Crystal  Space group  System  Theory  Remark  ω_max(Γ) [cm-1]
barium ruthenium lead oxide BaRuPb2O6  R-3, rhombohedral  -  PBEsol  without LO-TO splitting  650
Mo1 Se1 Te1  R3m, rhombohedral  -  vdW-DF-cx  without LO-TO splitting  317
Hf1 S1 Te2  P2_1/m, monoclinic  -  HSE06+D3(BJ)  without LO-TO splitting  301
NbPtCu2 intermetallic  P4/mmm, tetragonal  -  BLYP  without LO-TO splitting  178
As2 B4 P1 Sb1  R3m, rhombohedral  +0.5% isotropic strain within the (11-20) plane  PBEsol  without LO-TO splitting  771
As1 Ga1 In2 Sb2  I-4m2, tetragonal  -  HSE06  without LO-TO splitting  217
AuAg4 intermetallic  I4/m, tetragonal  pressure: 5 GPa  PET-OMat-S (machine-learned potential)  without LO-TO splitting  159
NaIrS2  P-3m1  -  r²SCAN+D3(BJ)-ATM  without LO-TO splitting  350